Crystal & Space group & Functional & Result \\
\hline
AuPdTiHf & P4mm & r2SCAN & resistivity times mean free path along worst axis 21.0 ×10⁻¹⁶ Ω m² \\
C32H36N8O2Tl2 & P-1 & r2SCAN+rVV10 & energy of formation -0.01 eV per atom \\
Ca4GaN & Cmcm & r2SCAN+rVV10 & field gradient Vzz (Ga) -4.46 ×10²¹ V/m²; field gradient's asymmetry (Ga) 0.61; quadrupole coupling size (Ga) 18.5 MHz; highest NQR line (Ga) 9.79 MHz; field gradient Vzz (N) -0.80 ×10²¹ V/m²; field gradient's asymmetry (N) 0.53 \\
KCe2I6 & P-31m & r2SCAN+U & net moment 0.00 μB per atom \\
C10H18CuN2O8 & P2_1/c & r2SCAN+rVV10 & energy above hull 211 meV/atom; cohesive energy 4.48 eV/atom; density 1.74 g/cm³ \\
SnPd12Mg3 & P4/mmm & r2SCAN & shear modulus 43.8 GPa; Young's modulus 120 GPa; Poisson ratio 0.37; density 9.89 g/cm³; hydrostatic bulk modulus 149 GPa; universal anisotropy index 1.8 \\
Sn3MnSe4 & Cmmm & r2SCAN+rVV10 & energy of formation -0.51 eV per atom \\
CoZnAg2F6 & P2_1/c & r2SCAN+U & largest spin moment within a sphere 2.65 μB; best other order less best altermagnet -0.2 meV per magnetic atom \\
Ba2PtZn3Sn4 & P-4m2 & r2SCAN & interband ε2 (0.5 eV) 76; interband ε2 (0.75 eV) 51; interband ε2 (1 eV) 33; interband ε2 (1.25 eV) 15; interband ε2 (1.5 eV) 12; interband ε2 (2 eV) 21 \\
CsSc2Cl7 & P21/m & r2SCAN+rVV10 & field gradient Vzz (Cs) -2.01 ×10²¹ V/m²; field gradient's asymmetry (Cs) 0.41; quadrupole coupling size (Cs) 0.167 MHz; highest NQR line (Cs) 0.035 MHz; field gradient Vzz (Sc) -2.60 ×10²¹ V/m²; field gradient's asymmetry (Sc) 0.38 \\
Ta3AgS6 & P6_3/mcm & r2SCAN & nearest neighbours (Ta–S) 2.47 Å; nearest neighbours (Ag–S) 2.69 Å \\
AlSc2YC & P4/mmm & r2SCAN & volume 20.0 Å³ per atom \\